DFT results

HSE06 on r2SCAN geometries predicts that an O atom (bonded to 1 In, 1 Ga and 1 Zn; 3.60 Å from the defect) at interstitial H (charge -1; as H on metal; nearest metals In at 1.9 Å, In at 2.0 Å, Ga at 2.7 Å, Ga at 2.8 Å and Zn at 3.0 Å) in InGaZnO₄ quenched into the amorphous state at 3 K ps⁻¹ (remark: such values missed their lab check; a learned potential made the glass; usually not the lowest form at this charge) has a quadrupole coupling C_Q of ¹⁷O of 5.94 MHz.